Computed values

formula	space group	system	method	share of κ_lat due to interband phonon tunnelling at 300 K (r2SCAN, Boltzmann equation, mass substitution on one element) [%]	Γ_4ph/Γ_total of heat-carrying phonons at 300 K (r2SCAN, BTE, mass of one element changed) [%]	mean free path Λ50 at which the normalized cumulative κ_lat reaches 0.5 (r²SCAN BTE, one element's mass modified, T = 300 K) [nm]	κL along a at 300 K (BTE, r2SCAN, one element's mass modified) [W/m·K]	r2SCAN lattice thermal conductivity κ_lat in the b direction at 300 K from the Boltzmann transport equation with one element's mass altered [W/m·K]	c-axis lattice thermal conductivity at 300 K from the Boltzmann transport equation in r2SCAN with the atomic mass of one element altered [W/m·K]
CdBe4Te5	I-4m2	temperature: 300, mass of: Cd, mass: 9.0	Boltzmann equation in r2SCAN+rVV10, with Cd's mass set to 9	0.53	10.1	82.0	26.37	26.37	12.10
Li2BaSiTe4	I-42m	temperature: 300, mass of: Li, mass: 63.5	Boltzmann equation in r2SCAN, with Li's mass set to 63.5	11.14	11.3	13.1	1.23	1.23	0.85